Simulation summary

| crystal | space group | case | method | remark | result |
|---|---|---|---|---|---|
| MgBe$_{5}$S$_{2}$Te$_{4}$ | P3m1, No. 156 | uniaxial [0001] strain of +1.5% | PBEsol | - | lowest optical-branch frequency at the BZ center (negative for an imaginary mode) 29.70 cm^-1 |
| A15 tungsten | - | under biaxial strain of +2.4% in the (110) plane | MACE-MPA-0 (machine-learned potential) | - | lowest optical-branch frequency at the BZ center (negative for an imaginary mode) 63.71 cm^-1 |
| SbSO$_{3}$F | P2$_{1}$/m, No. 11 | - | r2SCAN | - | lowest optical-branch frequency at the BZ center (negative for an imaginary mode) -33.63 cm^-1 |
| Hg2Cd2Se3Te | Pm | -0.75% biaxial strain in the (100) plane | PBEsol | - | lowest optical-branch frequency at the BZ center (negative for an imaginary mode) 20.15 cm^-1 |
| ordered AlP$_{0.625}$Sb$_{0.375}$ | Pm, No. 6 | under biaxial strain of +1.5% in the (010) plane | MACE-MPA-0+D3(BJ) (machine-learned potential) | - | lowest optical-branch frequency at the BZ center (negative for an imaginary mode) 48.38 cm^-1 |
| SnSi5 | C2/m | - | PBEsol | - | lowest optical-branch frequency at the BZ center (negative for an imaginary mode) 56.70 cm^-1 |
| ZrPtS$_{3}$Te | P3m1, No. 156 | - | HSE06+D3(BJ) | - | lowest optical-branch frequency at the BZ center (negative for an imaginary mode) 37.91 cm^-1 |
| AgZrSe$_{2}$ | P$\bar{3}$m1, No. 164 | - | optB88-vdW | - | lowest optical-branch frequency at the BZ center (negative for an imaginary mode) 59.02 cm^-1 |
| PbLaAuSeTe2 | Cmcm | on the lattice of PbLaAgSeTe2 | PET-OMAD-S (machine-learned potential) | - | lowest optical-branch frequency at the BZ center (negative for an imaginary mode) 19.54 cm^-1 |
| LaNaOSe | P4/nmm, No. 129 | - | SevenNet-l3i5 (machine-learned potential) | - | lowest optical-branch frequency at the BZ center (negative for an imaginary mode) 52.76 cm^-1 |
| CaMgAsBr | P4/nmm | - | PBEsol | - | lowest optical-branch frequency at the BZ center (negative for an imaginary mode) 14.87 cm^-1; average high-frequency dielectric constant 8.153; isotropically averaged refractive index n(λ → ∞) 2.855; n$_{e}$ − n$_{o}$ -0.330 |
| MgIn$_{2}$ZrN$_{4}$ | I$\bar{4}$2m, No. 121 | - | PET-OMat-S (machine-learned potential) | - | lowest optical-branch frequency at the BZ center (negative for an imaginary mode) 128.3 cm^-1 |
| L12 TiCo$_{3}$ | - | under biaxial strain of -3.6% in the (111) plane | r2SCAN | doubtful | lowest optical-branch frequency at the BZ center (negative for an imaginary mode) 191.8 cm^-1 |
| ZrAgGa2 | P4/mmm | +3% biaxial strain in the (001) plane | SOGGA | - | lowest optical-branch frequency at the BZ center (negative for an imaginary mode) 98.75 cm^-1 |
| CsClF6 | R-3m | +2% uniaxial strain along [11-20] | PBEsol | - | lowest optical-branch frequency at the BZ center (negative for an imaginary mode) 31.20 cm^-1; average high-frequency dielectric constant 2.317; isotropically averaged refractive index n(λ → ∞) 1.522 |
| Rb$_{2}$CuAuC$_{4}$ | Pmmm, No. 47 | - | PBEsol | - | lowest optical-branch frequency at the BZ center (negative for an imaginary mode) 24.50 cm^-1 |
| LaSc$_{3}$S$_{4}$ | Pm$\bar{3}$m, No. 221 | under biaxial strain of -1.5% in the (001) plane | HSE06 | - | lowest optical-branch frequency at the BZ center (negative for an imaginary mode) 92.53 cm^-1 |
| ordered BaMg$_{0.5}$Cd$_{0.5}$ZnSe$_{3}$ | C2/m, No. 12 | - | PET-OMat-S (machine-learned potential) | - | lowest optical-branch frequency at the BZ center (negative for an imaginary mode) 28.91 cm^-1 |
| ZrSeTe | P-3m1 | - | rVV10 | - | lowest optical-branch frequency at the BZ center (negative for an imaginary mode) 24.67 cm^-1 |
| WPt | Pmma, No. 51 | - | PBEsol | - | lowest optical-branch frequency at the BZ center (negative for an imaginary mode) 90.76 cm^-1; electron-phonon interaction constant lambda 0.374; electronic mean free path at T = 300 K 6.379 nm |
| ScNb2Mo | Immm | - | PET-MAD-S 1.6 (machine-learned potential) | - | lowest optical-branch frequency at the BZ center (negative for an imaginary mode) 146.4 cm^-1 |
| NaBaYWO$_{6}$ | F$\bar{4}$3m, No. 216 | - | MACE-MPA-0 (machine-learned potential) | - | lowest optical-branch frequency at the BZ center (negative for an imaginary mode) -86.97 cm^-1 |
| Ti$_{2}$FeIr$_{2}$CuGa$_{2}$ | P$\bar{4}$m2, No. 115 | - | MACE-MPA-0 (machine-learned potential) | - | lowest optical-branch frequency at the BZ center (negative for an imaginary mode) 70.85 cm^-1 |
| InAl3P3Sb | P3m1 | - | HSE06 | - | lowest optical-branch frequency at the BZ center (negative for an imaginary mode) 51.25 cm^-1 |
| GeSi9C2 | Pmm2 | +2.4% uniaxial strain along [100] | r2SCAN | - | lowest optical-branch frequency at the BZ center (negative for an imaginary mode) 90.25 cm^-1 |
| WRuAg2 | I-4m2 | - | HSE12s | - | lowest optical-branch frequency at the BZ center (negative for an imaginary mode) 93.66 cm^-1 |
| γ′-Ni3Al | Pm-3m | +3.6% biaxial strain in the (110) plane | HISS | - | lowest optical-branch frequency at the BZ center (negative for an imaginary mode) 195.1 cm^-1 |
| ordered Sc$_{0.2}$Ga$_{0.4}$Al$_{0.4}$N | R3m, No. 160 | under biaxial strain of -1% in the (0001) plane | PET-OMat-S (machine-learned potential) | - | lowest optical-branch frequency at the BZ center (negative for an imaginary mode) 68.84 cm^-1 |
| In$_{7}$N$_{3}$As$_{3}$Sb | Imm2, No. 44 | uniaxial [001] strain of -2.4% | r2SCAN | - | lowest optical-branch frequency at the BZ center (negative for an imaginary mode) 27.36 cm^-1 |
| Ag$_{4}$Cu | Immm, No. 71 | - | r2SCAN | - | lowest optical-branch frequency at the BZ center (negative for an imaginary mode) 58.79 cm^-1 |
| Cd2AsI | I-42d | - | PET-OMAD-S (machine-learned potential) | - | lowest optical-branch frequency at the BZ center (negative for an imaginary mode) 28.03 cm^-1 |
| Mg3CdO4 | Pmmm | - | r2SCAN | - | lowest optical-branch frequency at the BZ center (negative for an imaginary mode) 123.5 cm^-1; average high-frequency dielectric constant 3.572; isotropically averaged refractive index n(λ → ∞) 1.890 |